Task: estimate the DFT (r2SCAN) result for Sc2Sn5 (space group Pmmn, no. 59).
Answer: interband ε2 (0.5 eV) 93, interband ε2 (0.75 eV) 67, interband ε2 (1 eV) 53, interband ε2 (1.25 eV) 42, interband ε2 (1.5 eV) 34 and interband ε2 (2 eV) 25

Q: What does DFT (r2SCAN) give for Zr2IrZn (space group P21/m, no. 11)?
A: The interband ε2 (0.5 eV) is 62, the interband ε2 (0.75 eV) is 48, the interband ε2 (1 eV) is 38, the interband ε2 (1.25 eV) is 32, the interband ε2 (1.5 eV) is 28 and the interband ε2 (2 eV) is 21.

Q: What does DFT (r2SCAN) give for CaLa2Rh4Sn3 (space group P-4m2, no. 115)?
A: The interband ε2 (0.5 eV) is 54, the interband ε2 (0.75 eV) is 38, the interband ε2 (1 eV) is 30, the interband ε2 (1.25 eV) is 18, the interband ε2 (1.5 eV) is 15 and the interband ε2 (2 eV) is 20.

Q: What does DFT (r2SCAN) give for Ca2Cu4Ga3Ge (space group P-4m2)?
A: The interband ε2 (3 eV) is 5.1 and the interband ε2 (5 eV) is 6.9.

Task: estimate the DFT (r2SCAN) result for Y3Ni2Al7 (space group R-3m, no. 166).
Answer: interband ε2 (3 eV) 18 and interband ε2 (5 eV) 8.7

Task: estimate the DFT (r2SCAN) result for La2Rh2Ir3B4 (space group Fmmm, no. 69).
Answer: interband ε2 (3 eV) 14 and interband ε2 (5 eV) 9.9

Q: What does DFT (r2SCAN) give for Pd2Au5Al (space group Pbam, no. 55)?
A: The interband ε2 (3 eV) is 9.3 and the interband ε2 (5 eV) is 5.2.

Q: What does DFT (r2SCAN) give for Tl2Cu2SeS3 (space group C2, no. 5)?
A: The interband ε2 (3 eV) is 4.0 and the interband ε2 (5 eV) is 6.8.

Task: estimate the DFT (r2SCAN) result for Sc2AgAl (space group P4/mmm, no. 123).
Answer: interband ε2 (3 eV) 9.1 and interband ε2 (5 eV) 7.1

Q: What does DFT (r2SCAN) give for LiMgPdSn-type CrFeCoAl?
A: The interband ε2 (3 eV) is 14 and the interband ε2 (5 eV) is 6.9.

Task: estimate the DFT (r2SCAN) result for YFe2Al (space group Pmma).
Answer: interband ε2 (0.5 eV) 61, interband ε2 (0.75 eV) 49, interband ε2 (1 eV) 39, interband ε2 (1.25 eV) 26, interband ε2 (1.5 eV) 23 and interband ε2 (2 eV) 19

Q: What does DFT (r2SCAN) give for Fe4Pd5Cu (space group P4/mmm, no. 123)?
A: The interband ε2 (3 eV) is 12 and the interband ε2 (5 eV) is 5.7.

Q: What does DFT (r2SCAN) give for Sc4SiTe2Se (space group P2/m, no. 10)?
A: The interband ε2 (0.5 eV) is 10, the interband ε2 (0.75 eV) is 4.7, the interband ε2 (1 eV) is 6.8, the interband ε2 (1.25 eV) is 9.6, the interband ε2 (1.5 eV) is 11 and the interband ε2 (2 eV) is 11.

Q: What does DFT (r2SCAN) give for TaNbWMn (space group F-43m, no. 216)?
A: The interband ε2 (0.5 eV) is 59, the interband ε2 (0.75 eV) is 45, the interband ε2 (1 eV) is 39, the interband ε2 (1.25 eV) is 38, the interband ε2 (1.5 eV) is 29 and the interband ε2 (2 eV) is 27.

Q: What does DFT (r2SCAN) give for Cr2SiB2 (space group Cmmm, no. 65)?
A: The interband ε2 (0.5 eV) is 21, the interband ε2 (0.75 eV) is 20, the interband ε2 (1 eV) is 22, the interband ε2 (1.25 eV) is 17, the interband ε2 (1.5 eV) is 20 and the interband ε2 (2 eV) is 33.

Q: What does DFT (r2SCAN) give for Ti2MoIr (space group Fm-3m, no. 225)?
A: The interband ε2 (3 eV) is 26 and the interband ε2 (5 eV) is 13.

Q: What does r2SCAN+rVV10 give for Y4GeBi2Se (space group P2/m, no. 10)?
A: The interband ε2 (0.5 eV) is 22, the interband ε2 (0.75 eV) is 12, the interband ε2 (1 eV) is 15, the interband ε2 (1.25 eV) is 13, the interband ε2 (1.5 eV) is 12 and the interband ε2 (2 eV) is 11.

Q: What does DFT (r2SCAN) give for antiperovskite Sm3AlC?
A: The interband ε2 (3 eV) is 11 and the interband ε2 (5 eV) is 6.2.

Q: What does r2SCAN+rVV10 give for RbLi2Au2Sb2 (space group R-3m, no. 166)?
A: The interband ε2 (0.5 eV) is 9.9, the interband ε2 (0.75 eV) is 8.9, the interband ε2 (1 eV) is 11, the interband ε2 (1.25 eV) is 7.5, the interband ε2 (1.5 eV) is 11 and the interband ε2 (2 eV) is 7.9.

Task: estimate the DFT (r2SCAN) result for Ba2Pd4InSn (space group P-3m1, no. 164).
Answer: interband ε2 (0.5 eV) 30, interband ε2 (0.75 eV) 17, interband ε2 (1 eV) 13, interband ε2 (1.25 eV) 8.7, interband ε2 (1.5 eV) 6.8 and interband ε2 (2 eV) 6.7

Task: estimate the DFT (r2SCAN) result for Sc2Zn3Sn3 (space group Pmmm, no. 47).
Answer: interband ε2 (3 eV) 13 and interband ε2 (5 eV) 8.5

Q: What does DFT (r2SCAN) give for Ca2NiGe2 (space group C2/m)?
A: The interband ε2 (3 eV) is 9.3 and the interband ε2 (5 eV) is 6.4.

Q: What does DFT (r2SCAN) give for YPt2Al5 (space group Immm, no. 71)?
A: The interband ε2 (0.5 eV) is 26, the interband ε2 (0.75 eV) is 26, the interband ε2 (1 eV) is 25, the interband ε2 (1.25 eV) is 29, the interband ε2 (1.5 eV) is 31 and the interband ε2 (2 eV) is 25.

Q: What does DFT (r2SCAN) give for Ti5Nb5Ge6 (space group Amm2, no. 38)?
A: The interband ε2 (3 eV) is 16 and the interband ε2 (5 eV) is 11.

Task: estimate the DFT (r2SCAN) result for Ca4Pt (space group Pm-3m, no. 221).
Answer: interband ε2 (0.5 eV) 39, interband ε2 (0.75 eV) 50, interband ε2 (1 eV) 35, interband ε2 (1.25 eV) 24, interband ε2 (1.5 eV) 13 and interband ε2 (2 eV) 5.7

Q: What does DFT (r2SCAN) give for Hf4AlC3 (space group P63/mmc, no. 194)?
A: The interband ε2 (3 eV) is 13 and the interband ε2 (5 eV) is 8.3.

Q: What does DFT (r2SCAN) give for ordered In1.5Ga1.5Sn4 (space group Immm, no. 71)?
A: The interband ε2 (3 eV) is 9.3 and the interband ε2 (5 eV) is 2.3.

Q: What does DFT (r2SCAN) give for Co2NiSi2 (space group Pmma, no. 51)?
A: The interband ε2 (0.5 eV) is 35, the interband ε2 (0.75 eV) is 33, the interband ε2 (1 eV) is 30, the interband ε2 (1.25 eV) is 27, the interband ε2 (1.5 eV) is 26 and the interband ε2 (2 eV) is 16.

Task: estimate the DFT (r2SCAN) result for HfP2 (space group P4/nmm).
Answer: interband ε2 (3 eV) 15 and interband ε2 (5 eV) 16

Q: What does DFT (r2SCAN) give for Ti3MoZn2 (space group P4/mmm, no. 123)?
A: The interband ε2 (0.5 eV) is 56, the interband ε2 (0.75 eV) is 34, the interband ε2 (1 eV) is 26, the interband ε2 (1.25 eV) is 23, the interband ε2 (1.5 eV) is 25 and the interband ε2 (2 eV) is 23.

Q: What does DFT (r2SCAN) give for LaMgInSn (space group Pmmm, no. 47)?
A: The interband ε2 (3 eV) is 8.5 and the interband ε2 (5 eV) is 7.9.

Task: estimate the DFT (r2SCAN) result for Mg8Ir (space group I4/mmm, no. 139).
Answer: interband ε2 (3 eV) 9.1 and interband ε2 (5 eV) 1.9